| Formula | Case | Method | Calculated min. direct gap [eV] |
|---|---|---|---|
| GaN (gallium nitride) | two-dimensional (2D) nanosheet | DFT (PBE) | 2.474 |